- gallium zinc oxide (amorphous, 1 Ga per 1 Zn), nearest metal to an H on metal at an O vacancy holding one H (charge -1; with two electrons trapped on metals): HSE06 ΔSCF on r2SCAN geometries (remark: not checked against measurements; a learned potential made the glass; some sites may ionize in a larger cell; some sites aren't minima in HSE06; some sites include a lasting rearrangement of the glass) Zn 2p binding energy shift scatter (1σ, 11 sites where the selected atom is Zn) 0.32 eV
- amorphous In-Ga-Zn oxide (In:Ga:Zn = 4:2:3), nearest metal to an H on metal at an O vacancy holding one H (charge -1; with two electrons trapped on metals): HSE06 ΔSCF on r2SCAN geometries (remark: not checked against measurements; a learned potential made the glass; most sites may ionize in a larger cell; most sites are probably less stable than at charge +1) Zn 2p binding energy shift scatter (1σ, 8 sites where the selected atom is Zn) 0.21 eV